TaC in #186, P atom occupying a C lattice site (site 1 of 2), 1 out of 16
functional: PBE
remark: doubtful
substitution energy: 0.91 eV

TaNb2C3 in Immm, Bi substituting for Ta, under +2% of biaxial strain in the (001) plane ({110} on the underlying cubic axes), 1 in 5
functional: LDA
substitution energy: 7.06 eV

HfTaCN in #1, Mo atom occupying a Hf lattice site (site 2 of 3), 1 out of 6
functional: PBE
remark: doubtful: it includes the strain energy of another functional's geometry
substitution energy: 2.16 eV

delta-Pd2Al3, Cd atom occupying an Al lattice site (6-fold site), 1 out of 18
functional: PET-OMAD-S (machine-learned potential)
substitution energy: 1.20 eV

SrCu2O3 in #59, Lu atom occupying a Sr lattice site, 1 out of 8
functional: PBE
substitution energy: -1.26 eV

delafossite AgInO2, P atom occupying an O lattice site, 1 out of 14
functional: SevenNet-l3i5 (machine-learned potential)
substitution energy: 3.29 eV

zinc-blende GeC in F-43m, Ga substituting for Ge, 1 in 16
functional: r2SCAN
substitution energy: 0.92 eV

MgHgIn4S8 in #216, Zn atom occupying a Hg lattice site, 1 out of 4
functional: PBEsol
substitution energy: -1.03 eV

SnSiC2 in #156, Pb atom occupying a Sn lattice site (site 2 of 3), 1 out of 9
functional: PBE
substitution energy: 1.67 eV

cubic Laves phase HfZn2, Ti atom occupying a Hf lattice site, 1 out of 8
functional: PBEsol
substitution energy: 0.14 eV

YNiAl in #157, Li atom occupying a Ni lattice site (9-fold site), 1 out of 9
functional: SevenNet-l3i5 (machine-learned potential)
substitution energy: 1.18 eV

rutile-type ZrO2 in #136, Hf atom occupying a Zr lattice site, 1 out of 8
functional: PET-OMat-S (machine-learned potential)
substitution energy: -0.39 eV

BaMgF2Cl2 in #8, O atom occupying a Cl lattice site (site 2 of 4), 1 out of 8
functional: r2SCAN
remark: doubtful: it includes the strain energy of another functional's geometry
substitution energy: 2.00 eV

LaYAlGaO6 in #146, Cd atom occupying an Al lattice site, 1 out of 4
functional: r2SCAN
remark: doubtful: it includes the strain energy of another functional's geometry
substitution energy: 8.54 eV

CuZnSe2 in #160, In atom occupying a Cu lattice site, 1 out of 7
functional: WC
remark: doubtful: it includes the strain energy of another functional's geometry
substitution energy: -1.87 eV

W3MoS8 in #25, Br atom occupying a S lattice site (site 2 of 4), 1 out of 16
functional: LDA
remark: doubtful: it includes the strain energy of another functional's geometry
substitution energy: 1.64 eV

fluorite-type PtGa2 in Fm-3m, Pb substituting for Pt, 1 in 8
functional: MACE-MPA-0 (machine-learned potential)
substitution energy: 2.42 eV

HgZnS2 in #8, Se atom occupying a S lattice site (site 3 of 6), 1 out of 18
functional: LDA
remark: doubtful: it includes the strain energy of another functional's geometry
substitution energy: 0.25 eV

TaCo2 in #227, Pt atom occupying a Co lattice site, 1 out of 16
functional: r²SCAN+rVV10
remark: doubtful: it includes the strain energy of another functional's geometry
substitution energy: -0.43 eV

K2PtS2 in #12, Fe atom occupying a Pt lattice site, 1 out of 7
functional: LDA
substitution energy: 0.99 eV

Fe2CoNi in Pmm2, Al substituting for Ni (next to 3 Co, 8 Fe and 1 Ni), 1 in 6
functional: PET-OMat-S (machine-learned potential)
substitution energy: -0.77 eV

rutile RhO2, F atom occupying an O lattice site, 1 out of 16
functional: SevenNet-0 (machine-learned potential)
substitution energy: -1.01 eV

TaMoS2Se2 in #156, Bi atom occupying a Se lattice site (next to 3 Mo), 1 out of 8
functional: PBE+D3(BJ)
substitution energy: 1.95 eV

tausonite (SrTiO3), Fe atom occupying a Ti lattice site, 1 out of 8
functional: PBE
substitution energy: 6.17 eV

ZrPtS2Se2 in #156, As atom occupying a S lattice site (next to 3 Zr), 1 out of 8
functional: LDA
remark: doubtful: it includes the strain energy of another functional's geometry
substitution energy: 2.14 eV

beta-Si3N4, S atom occupying a N lattice site (site 2 of 2), 1 out of 16
functional: LDA
remark: doubtful: it includes the strain energy of another functional's geometry
substitution energy: 5.51 eV

Ge3Si3N8 in #44, S atom occupying a N lattice site (site 4 of 4), 1 out of 16
functional: PBEsol
remark: doubtful: it includes the strain energy of another functional's geometry
substitution energy: 3.66 eV

cubic AlP, Ge atom occupying an Al lattice site, 1 out of 16
functional: PET-OMat-S (machine-learned potential)
substitution energy: 1.40 eV

TaRuSb in #216, Ir atom occupying a Ru lattice site, 1 out of 8
functional: r2SCAN
remark: doubtful: it includes the strain energy of another functional's geometry
substitution energy: 0.29 eV

Sn5SiC6 in P31m, N substituting for C (site 3 of 3), 1 in 18
functional: PBE
remark: doubtful: it includes the strain energy of another functional's geometry
substitution energy: -0.14 eV

GeSnO4 in #65, Cl atom occupying an O lattice site (next to 2 Ge and 1 Sn), 1 out of 16
functional: PBE+D3(BJ)
remark: doubtful: it includes the strain energy of another functional's geometry
substitution energy: 3.08 eV

Na2Ta4O11 in #167, Ag atom occupying a Na lattice site, 1 out of 4
functional: MACE-MPA-0 (machine-learned potential)
substitution energy: 3.32 eV